Computed values

* HfZrNi2Ge4 (space group P4mm), Pt at the Ni position, site fraction 1/8: GAM DOS within ~0.4 eV of EF 0.587 states/eV per atom
* Heusler TiCu2Al, vanadium at the Ti position, 25% V doping: SCAN DOS within ~0.4 eV of EF 0.419 states/eV per atom, spin polarization P close to the Fermi level 23.03 %, largest on-site spin moment 2.083 μ_B
* ZrTiSe3Te (space group P3m1), Ga substituting for Ti, 1 in 4: HSE12s DOS within ~0.4 eV of EF 0.125 states/eV per atom
* TiPd2 (space group I4/mmm): DFT-LDA DOS within ~0.4 eV of EF 0.659 states/eV per atom
* CoNi3Cu2Al6 (space group Amm2), Pb substituting for Al (next to 6 Al, 2 Cu and 6 Ni), 1 in 12: r2SCAN meta-GGA DOS within ~0.4 eV of EF 0.356 states/eV per atom
* MnTi3C2As2 (space group P3m1), neutral As interstitial, 32-atom cell: AM05 DOS within ~0.4 eV of EF 0.463 states/eV per atom, spin polarization P close to the Fermi level -9.56 %, total magnetic moment per cell 6.312 μ_B, largest on-site spin moment 1.962 μ_B
* sodium nitride (Na3N) (space group Pm-3m): r2SCAN meta-GGA DOS within ~0.4 eV of EF 0.681 states/eV per atom
* Ba2Pd6AlAs (space group R-3m): DFT (PBEsol) DOS within ~0.4 eV of EF 0.382 states/eV per atom
* LaGa3Al (space group I4mm), neutral Al interstitial, periodic cell with 25 atoms: DFT (PBEsol) DOS within ~0.4 eV of EF 0.456 states/eV per atom
* Ti2Pd3In (space group P-3m1), Sc at the Ti position (next to 3 In, 8 Pd and 3 Ti), site fraction 1/12: DFT (PBEsol) DOS within ~0.4 eV of EF 0.927 states/eV per atom
* YScSb2 (space group P-3m1): r2SCAN meta-GGA (remark: doubtful) DOS within ~0.4 eV of EF 0.184 states/eV per atom
* Ti4VC2N3 (space group R3m), Pb at the Ti position (site 1 of 4), site fraction 1/16: DFT (PBEsol) DOS within ~0.4 eV of EF 0.406 states/eV per atom